Calculated properties

## dimer-reconstructed Ge(100)-(2×1) surface with each dimer atom capped by one Cl, etch step (*Ge)2GeCl2 + Br(g) → (*Ge)GeBrCl2 + *Ge• (Br• breaking the Ge-Ge back bond; once the site has reacted with 1 Cl2), surface unit cell of 1.28 nm²
r2SCAN+rVV10 results
remark: includes the strain of a crowded layer
length of the new Ge-Br bond in the product: 2.32 Å